Q: What does DFT (PBEsol) give for Cu3BiSe4 (P-43m)?
A: The near-Fermi-level density of states (DOS, window half-width ≈ 0.2 eV) is 0.614 states/eV per atom, the modulus of rigidity (Hill average) is 14.61 GPa, the aggregate Young's modulus Y (VRH) is 40.85 GPa, the single-crystal elastic constant C11 is 80.84 GPa, the single-crystal elastic constant C12 is 60.03 GPa and the single-crystal elastic constant C44 is 18.34 GPa.

Q: What does PBEsol+DMFT give for Cu4S3O (I-42m) (at 2.5 GPa)?
A: The largest long-lived d-shell local moment in the paramagnetic state is 0.030 Bohr magnetons, the largest instantaneous d-shell magnetic moment is 0.537 Bohr magnetons and the quasiparticle mass renormalization is 1.036.

Q: What does HISS give for TaRuNiCu (Pmmm) (-1.6% biaxial strain in the (001) plane)?
A: The V/N is 13 A^3/atom.

Task: estimate the HSE06 hybrid DFT result for Ba2OsBiO6 (R-3) (-0.75% uniaxial strain along [1-100]) (remark: not the ground state).
Answer: total magnetic moment per atom 0.3 μB/atom

Task: estimate the HSEsol result for Mn2Pt3Cu (P4/mmm).
Answer: total magnetic moment per atom 0.0 μB/atom

Task: estimate the r²SCAN+D3(BJ) result for LaBrI2 (Cmcm) (remark: without LO-TO splitting).
Answer: top zone-centre optical mode 163 cm⁻¹

Task: estimate the HLE17 result for Al2Se2Te (I41md) (-4.5% uniaxial strain along [100], other dimensions held).
Answer: calculated Eg^dir 3.043 eV

Task: estimate the r²SCAN+rVV10 result for GeBi4Te7 (P-3m1) (-1.6% uniaxial strain along [11-20]).
Answer: V/N 33 A^3/atom

Task: estimate the HSE06 hybrid DFT result for copper(I) phosphate (Cu3PO4) (P-43m) (remark: doubtful).
Answer: calculated Eg^dir 1.983 eV

Q: What does r²SCAN-L give for ZrIn2Al (I-4m2)?
A: The V/N is 21 A^3/atom.

Q: What does PET-OMat-S (machine-learned potential) give for BaCuAl3 (I4mm)?
A: The V/N is 22 A^3/atom.

Q: What does HSE06+D3(BJ) give for zirconium triselenide (ZrSe3) (P21/m) (+1% uniaxial strain along [010])?
A: The calculated electronic band gap is 0.7 eV.
In the lab, unstrained ZrSe3 (ZrSe3 type, P21/m) shows an optical gap of 1.25 eV.

Q: What does PBE0 give for PbSnS2 (P63mc)?
A: The calculated Eg^dir is 2.591 eV.

Q: What does MS0 give for ordered Sn0.5Ge0.25Si0.25 (C2)?
A: The V/N is 27 A^3/atom.

Q: What does DD-r²SCANH give for CsPbIrH6 (P3m1)?
A: The calculated Eg^dir is 3.852 eV.

Task: estimate the r2SCAN meta-GGA result for Hf2CuPd (Fm-3m).
Answer: lowest Γ-point phonon frequency excluding acoustic modes (imaginary reported as negative) 69.88 cm⁻¹